Formula, Space group, System, Functional, Remark, Result
Hf6RuSeTe, P-6, -, DFT (LDA), -, DOS within ~0.2 eV of E_F 0.604 states/eV per atom
As2CrMn, Pmn21, biaxially strained by +1% in the (100) plane, hybrid DFT (HSE06), doubtful: it relaxed to a cell whose proportions differ from the given one's by over 8%, DOS within ~0.2 eV of E_F 0.247 states/eV per atom; spin polarisation near the Fermi level 90.02 %; maximum local spin moment 4.171 μ_B; strain energy 1.742 meV per atom; half-trace of the in-plane stress tensor (compression negative) 1.523 GPa
InNTi2, P63/mmc, -, PBEsol+SOC, -, DOS within ~0.2 eV of E_F 0.558 states/eV per atom
Al2Ni4SnY, R-3m, -, vdW-DF2, -, DOS within ~0.2 eV of E_F 0.716 states/eV per atom